DFT results

At the r2SCAN level, ZrCrSi4C6 [Pmm2] (-2% uniaxial strain along [001]) shows an average DOS within approximately ±0.4 eV of the Fermi level of 0.139 states/eV per atom, a spin polarisation near the Fermi level of 58.25 %, a maximum local spin moment of 2.103 Bohr magnetons, an energy difference ΔE with respect to the unstrained lattice of 3.609 meV per atom and a uniaxial stress (tension positive) of -4.937 GPa. At the PBEsol+DMFT level, Cd5CuO6 [P31m] shows a maximum long-time d-shell magnetic moment in the paramagnetic phase of 0.941 Bohr magnetons and a maximum instantaneous local moment of a d shell of 0.976 Bohr magnetons. At the PBEsol level, CrRhNi2 [F222] (ε_biax = -1.2% in the (001) plane) (remark: doubtful: it relaxed to a cell whose proportions differ from the given one's by over 8%) shows a net magnetic moment μ of 0.00 μB per atom. At the WC level, Pt2CoNiAl6 [Pm] (+3% biaxial strain in the (001) plane) shows an average DOS within approximately ±0.2 eV of the Fermi level of 0.318 states/eV per atom. At the PBEsol level, beta-Bi2O3 (ε_biax = -0.5% in the (001) plane) shows a mh* (harmonic average over directions) of 3.758 m₀, an energy difference ΔE with respect to the unstrained lattice of 0.360 meV per atom and an average in-plane stress (σxx + σyy)/2 (tensile > 0) of -0.347 GPa. At the HSE06 level, KYHfTiO6 [F-43m] shows an electron effective mass of 0.51 m₀. At the BEEF-vdW level, CdGa3 [Cmmm] (+1% uniaxial strain parallel to [010]) shows an average DOS within approximately ±0.2 eV of the Fermi level of 0.405 states/eV per atom and a uniaxial stress (tension positive) of 0.428 GPa. At the DD-r2SCANH level, vacancy-ordered double perovskite Rb2SeBr6 (+2.4% uniaxial strain parallel to [111]) shows a calculated energy gap of 3.44 eV. According to r2SCAN, MoCr4Al [F-43m] (+1.5% uniaxial strain parallel to [110]) has an average DOS within approximately ±0.2 eV of the Fermi level of 0.552 states/eV per atom, an energy difference ΔE with respect to the unstrained lattice of 2.518 meV per atom and a uniaxial stress (tension positive) of 4.131 GPa. According to optB88-vdW, WCd6 [Fm-3m] has an average volume per atom of 21.7 Å³/atom. At the CAM-B3LYP+SOC level, NaLuTe2 [R-3m] shows a calculated energy gap of 4.24 eV. According to PBEsol, Mn2AlGaN [P4/mmm] (lattice parameters set to Mn2RuGaN values) has an average DOS within approximately ±0.2 eV of the Fermi level of 0.778 states/eV per atom, a spin polarisation near the Fermi level of -20.63 %, a maximum local spin moment of 1.385 Bohr magnetons, a magnetocrystalline anisotropy energy (positive for an easy axis) of 0.014 meV per atom, an E_MCA/V (easy axis positive) of 0.199 MJ/m³ and an atomic orbital magnetic moment (most magnetic element) of 0.010 Bohr magnetons. According to r2SCAN, InGa3Sb3As [R3m] (uniaxial [11-20] strain of -3%, laterally clamped) has an energy difference ΔE with respect to the unstrained lattice of 9.190 meV per atom and a uniaxial stress (tension positive) of -3.426 GPa. At the PBEsol level, La2Ni4Sb2CN [C2/m] (+0.75% uniaxial strain along [010]) shows an average volume per atom of 16.2 Å³/atom. According to HSE06, LuFeGe2 [Cmcm] (ε_biax = -3% in the (001) plane) has a calculated energy gap of 0.00 eV. According to PET-OMat-S (machine-learned potential), W2Co3Cu [R-3m] has an average volume per atom of 12.3 Å³/atom.